Simulation summary

Crystal & Symmetry & System & Functional & Calculated minimum direct band gap [eV] & E(ε) − E(0) [meV per atom] & Mean in-plane normal stress in the tension-positive convention [GPa] \\
\hline
C$_{4}$H$_{10}$Cl$_{2}$N$_{10}$Zn & C2/c & biaxial ε$_{∥}$ = +1.2%, (001) plane & HSE06+D3 & 5.758 & 0.366 & 0.293 \\